First-principles data

transition-state theory on r²SCAN+rVV10 with RPBE's prefactor gives a single Hf adatom at a close-packed step of fcc Co(100) (remark: this method missed its lab check on barriers; the adatom is metastable, as it's lower once it enters or rearranges the surface; the prefactor is assumed, and may be tenfold off) a rate per path of descending the step by exchange (25 °C) of 1400 s⁻¹, a rate per path of descending the step by exchange (100 °C) of 90000 s⁻¹, a rate per path of descending the step by exchange (250 °C) of 1e+07 s⁻¹ and a rate per path of descending the step by exchange (400 °C) of 1.4e+08 s⁻¹. transition-state theory on PBEsol gives a single Nb adatom at a B step (with a triangular microfacet) of Ru(0001) (remark: the same calculation in r2SCAN+rVV10 missed its lab check on barriers; the prefactor is assumed, and may be tenfold off) a rate per path of descending the step by exchange (25 °C) of 730 s⁻¹, a rate per path of descending the step by exchange (100 °C) of 62000 s⁻¹, a rate per path of descending the step by exchange (250 °C) of 9.9e+06 s⁻¹ and a rate per path of descending the step by exchange (400 °C) of 1.7e+08 s⁻¹. transition-state theory on RPBE with r²SCAN+rVV10's prefactor gives a single Cr adatom at an A step (with a square microfacet) of Cu(111) (remark: the same calculation in r2SCAN+rVV10 missed its lab check on barriers; the prefactor is assumed, and may be tenfold off) a rate per path of descending the step by exchange (25 °C) of 180000 s⁻¹, a rate per path of descending the step by exchange (100 °C) of 4.2e+06 s⁻¹, a rate per path of descending the step by exchange (250 °C) of 1.6e+08 s⁻¹ and a rate per path of descending the step by exchange (400 °C) of 1.2e+09 s⁻¹. transition-state theory on r²SCAN+rVV10 gives a single Cr atom adsorbed at an A-type, square-microfaceted step of Au(111) (remark: this method missed its lab check on barriers; the prefactor is assumed, and may be tenfold off; only a scale, as the barrier is under 3 kT) a rate per path of descending the step by exchange (400 °C) of 1.1e+11 s⁻¹.